Computed values

a collision-limit estimate on r²SCAN-D4//PBE0-D3(BJ) predicts that the gas-phase reaction GeH2F2 → GeH2F + F (remark: not checked against measurements) has an upper-limit estimate of log10(k∞ / s⁻¹) at T = 200 °C of -41.1, an upper-limit estimate of log10(k∞ / s⁻¹) at T = 300 °C of -30.9 and an upper-limit estimate of log10(k∞ / s⁻¹) at T = 400 °C of -23.7.
a collision-limit estimate on ωB97M(2)//PBE0-D3(BJ) gives the gas-phase reaction V(NH2)4 → V(NH2)3 + NH2 (remark: not checked against measurements) an upper-limit estimate of log10(k∞ / s⁻¹) at T = 200 °C of -17.4, an upper-limit estimate of log10(k∞ / s⁻¹) at T = 300 °C of -11.0 and an upper-limit estimate of log10(k∞ / s⁻¹) at T = 400 °C of -6.5.
a collision-limit estimate on PBE0-D3(BJ) gives the gas-phase reaction MoF3 → MoF2 + F (remark: not checked against measurements) an upper-limit estimate of log10(k∞ / s⁻¹) at T = 200 °C of -39.9, an upper-limit estimate of log10(k∞ / s⁻¹) at T = 300 °C of -29.9 and an upper-limit estimate of log10(k∞ / s⁻¹) at T = 400 °C of -23.0.
a collision-limit estimate on PBE0-D3(BJ) gives the gas-phase reaction PMe2F → PMe2 + F (remark: not checked against measurements) an upper-limit estimate of log10(k∞ / s⁻¹) at T = 200 °C of -36.0, an upper-limit estimate of log10(k∞ / s⁻¹) at T = 300 °C of -26.7 and an upper-limit estimate of log10(k∞ / s⁻¹) at T = 400 °C of -20.2.
a collision-limit estimate on CCSD(T)//PBE0-D3(BJ) predicts that the gas-phase reaction Ru(allyl)2(cod) → Ru(allyl)(cod) + allyl (cod: 1,5-cyclooctadiene) (remark: not checked against measurements; the program warned about an electronic state) has an upper-limit estimate of log10(k∞ / s⁻¹) at T = 200 °C of -8.6, an upper-limit estimate of log10(k∞ / s⁻¹) at T = 300 °C of -3.4 and an upper-limit estimate of log10(k∞ / s⁻¹) at T = 400 °C of 0.3.
a collision-limit estimate on ωB97M-V//PBE0-D3(BJ) gives the gas-phase reaction CBr3 → CBr2 + Br (remark: not checked against measurements) an upper-limit estimate of log10(k∞ / s⁻¹) at T = 200 °C of -7.6, an upper-limit estimate of log10(k∞ / s⁻¹) at T = 300 °C of -3.5 and an upper-limit estimate of log10(k∞ / s⁻¹) at T = 400 °C of -0.6.
a collision-limit estimate on CCSD(T)//PBE0-D3(BJ) predicts that the gas-phase reaction GeCl3(OSiH3) → GeCl3 + OSiH3 (remark: not checked against measurements) has an upper-limit estimate of log10(k∞ / s⁻¹) at T = 200 °C of -29.9, an upper-limit estimate of log10(k∞ / s⁻¹) at T = 300 °C of -21.5 and an upper-limit estimate of log10(k∞ / s⁻¹) at T = 400 °C of -15.5.
a collision-limit estimate on ωB97M-V//PBE0-D3(BJ) predicts that the gas-phase reaction [MoI4]2 → 2 MoI4 (remark: not checked against measurements; a ground state's spin is unsure; at the collision or kT/h limit) has an upper-limit estimate of log10(k∞ / s⁻¹) at T = 300 °C of 13.1.